Q: What does DFT-r2SCAN give for the (2-1-11) surface of Zr2O in P-31m?
A: The work function is 3.6 eV.

Task: estimate the DFT-r2SCAN result for a Ba₃NiRu₂O₉(0001) slab in P6₃/mmc.
Answer: surface energy 1.0 J/m2